Formula & Space group & Case & Functional & Remark & Result \\
\hline
tetragonal GeO$_2$ & - & silicon-arsenic pair (Si$_{Ge}$–As$_{Ge}$), charge -1, C2v symmetry, local vibrational mode: the only one, in a phonon gap & HSE06 at r2SCAN's lattice & its lab check passed, but had no case like this; may lie within the host's longitudinal optical band & harmonic vibrational frequency 479 cm-1 \\
amorphous 2:3:1 indium-gallium-zinc oxide & - & In atom (bonded to 6 O at 2.05 to 2.44 Å), pristine, quenched model 3 & DFT (r2SCAN) & such values missed their lab check, which had only other elements; a learned potential made the glass & quadrupole coupling constant C_Q of ¹¹⁵In 311 MHz; EFG tensor asymmetry 0.47 \\
o-Hf$_{0.5}$Zr$_{0.5}$O$_2$(100)/a-SiO$_2$ heterostructure & - & O vacancy (charge +2; 4.5 Å into the orthorhombic Hf0.5Zr0.5O2 from the interface; nearest its centre are O at 2.1 Å, O at 2.3 Å and Zr at 2.3 Å) in a stack & PBEsol on HSE06 geometries & atoms' shifts narrowly missed their lab check; one small model of the interface; the alloy is an ordered stand-in & defect-induced initial-state O 1s binding-energy shift for one atom 2.7 Å from the defect center (lower-valued of 2 site types at that distance) 0.28 eV; defect-induced initial-state O 1s binding-energy shift for one atom 2.7 Å from the defect center (higher-valued of 2 site types at that distance) 0.53 eV; initial-state contribution to the defect-induced O 1s binding-energy shift of an atom 2.8 Å from the defect's center 0.19 eV; initial-state contribution to the defect-induced O 1s binding-energy shift of an atom 2.9 Å from the defect's center 0.23 eV; initial-state contribution to the defect-induced O 1s binding-energy shift of an atom 3.0 Å from the defect's center 0.26 eV; initial-state contribution to the defect-induced Zr 3d binding-energy shift of an atom 3.2 Å from the defect's center 0.19 eV \\
step in which adsorbed AlH$_2$ and adsorbed NiCl$_2$ react to give adsorbed AlH$_2$Cl and adsorbed NiCl on Al-terminated NiAl(100) & - & - & r2SCAN+rVV10//rev-vdW-DF2 & this method puts whole depositions too far uphill & Δ$_r$E for separately adsorbed species 0.09 eV \\
aqueous oxidation of the Si-Si bond of Si(NH2)3-SiH3 (a cluster model of silicon-rich nitride) by H2O2 & - & reactants plus 3 explicit H2O, etchant conc. 1 M, multistep oxidative route & r2SCAN-D4/SMD//B3LYP-D4 & this method missed its lab check & Gibbs free energy of association of the separated reactants into the reactant complex at 25 °C 3.4 kJ mol⁻¹; first transition-state free energy referenced to the reactants at infinite separation (silicon–oxygen bond formation, 25 °C) 39.0 kJ mol⁻¹; ΔG$_{IM}$ relative to the sum of the isolated reactants (adduct intermediate, T = 25 °C) -21.6 kJ mol⁻¹; TS2 free energy at 25 °C referenced to infinitely separated reactants (Si-O bond making, Si-Si and O-O bond breaking) -14.7 kJ mol⁻¹; Gibbs free energy of the product complex relative to the separated reactants at 25 °C -583.3 kJ mol⁻¹ \\
Aurivillius-phase SrBi$_2$Ta$_2$O$_9$ & Cmc2$_1$, no. 36 & iron replacing tantalum (Fe$_{Ta}$) & DFT (r2SCAN) & - & net atomic charge of Fe from Bader analysis, defect charge state 0 1.98 e; net atomic charge of Fe from Bader analysis, defect charge state -1 1.95 e; net atomic charge of Fe from Bader analysis, defect charge state -2 1.89 e; net atomic charge of Fe from Bader analysis, defect charge state -3 1.61 e \\
rhombohedral Bi$_2$Te$_3$ & - & cadmium replacing bismuth (Cd$_{Bi}$), chemical potentials referenced to the elemental phases & hybrid DFT (HSE06) & not checked against measurements & defect formation energy at mid-gap -0.16 eV; equilibrium charge state for a mid-gap Fermi level -1 e; ΔE$_f$(q = -1) with the Fermi energy at the VBM 0.27 eV \\
reactant complex of the gas-phase abstraction Ru(chd)(CO)3 + F → Ru(cyclo[CH2CHCHCHCHCH])(CO)3 + HF & - & doublet; chd: 1,3-cyclohexadiene & ωB97X-D3(BJ) & - & relative entropy at 298 K and 1 bar (vs. separated reactants) -97.2 J/(mol K); length of the extra ruthenium-fluorine bond connecting the two reaction partners 1.99 Å; Ru–F Mayer BO (additional inter-reactant bond) 0.65; total Hirshfeld charge of the reactant 1 fragment 0.37 e; spin density summed over the first reactant's atoms 0.97 \\
near-interface Ga vacancy, Al$_2$O$_3$ on As-terminated (001) In$_{0.5}$Ga$_{0.5}$As & - & 5.4 Å into In$_{0.5}$Ga$_{0.5}$As from interface 2, lower As-terminated (001) In$_{0.5}$Ga$_{0.5}$As against Al$_2$O$_3$, site bonded to 4 As & HISS & one site in one model; a metastable level in HSE06; the defect moves or rebonds away from this site; includes a wider rearrangement of the stack; not converged with the cell's size; the same calculation in HSE06 missed its lab check & thermodynamic charge-state transition energy (+1/0) from the valence band top of In$_{0.5}$Ga$_{0.5}$As 0.80 eV \\
freestanding (0001)-oriented α-Al$_2$O$_3$ (corundum structure, R-3c) film 7 cation layers thick & - & 1 gallium in place of aluminum per 78 Å² cell, outermost cation layer, clean surfaces, 2×2, Miller indices from a 4.8×4.8×13.0 Å cell & LDA on r2SCAN+rVV10 geometries & not checked against measurements & solution energy (taking up β-Ga2O3 and giving off corundum) -0.533 eV per Ga; vacuum-level offset of the doped film minus that of the undoped film (dopant-side face relative to the opposite face) -0.01 eV \\
α-cristobalite SiO$_2$(101) surface with 4.9 single silanol groups per nm² & - & band of the antisymmetric Mo-C stretch of C bonded to Mo and O (mixed with the skeletal bend at C bonded to Mo and O; skeletal bend at Mo bonded to five C and O; 3 modes per cell) at the reacting site after the step Mo(CO)6 → Mo(CO)5* + CO, cell covering 1.6 square nanometres & r2SCAN+rVV10 & such values missed their lab check in r2SCAN+rVV10; the product may have lower forms; less sure, as it couples to atoms that were held & ω$_{harm}$ (lowest mode of the band) 366 cm-1; harmonic frequency ω of the band's highest-frequency mode 394 cm-1 \\
SiO$_2$/4H-SiC(11-20) interface & - & Si atom (bonded to 2 O at 1.64 to 1.66 Å, 1 C at 1.97 Å and 1 Si at 2.52 Å; 1.3 Å from the defect's centre; 0.8 Å into the amorphous SiO2 from the interface) at an O vacancy with added H (charge -1; 0.8 Å into the amorphous SiO2 from the interface) in a stack & PBEsol ΔSCF on HSE06 geometries & atoms' shifts narrowly missed their lab check; one small model of the interface; its carriers may lie in a trap of the stack's own; the passivant doesn't stay bonded at the defect; the frozen core made Si's shifts 12% too large in test molecules; includes this model's interface dipole & Si 2p CLS vs. the mean BE inside defect-free 4H-SiC 0.23 eV; Si 2p ΔBE (initial-state part, ref. mean BE inside 4H-SiC without the defect) -0.10 eV; core-hole relaxation contribution to the Si 2p chemical shift vs. the defect-free 4H-SiC interior average 0.33 eV \\